{"formula": "Ba2TmReO6", "sg": "Fm-3m", "xc": "HSE06", "remark": "4f levels left out", "computed minimum direct band gap [eV]": 1.32}
{"formula": "BaNi(PO4)2", "sg": "C2/m", "xc": "r²SCAN+U", "computed minimum direct band gap [eV]": 1.22}
{"formula": "Rb2NdYSe4", "sg": "P2/m", "xc": "HSE06", "remark": "4f levels left out", "computed minimum direct band gap [eV]": 2.68}
{"formula": "C24H18BrCo2KO8", "sg": "P-1", "xc": "r²SCAN+rVV10", "computed minimum direct band gap [eV]": 2.14}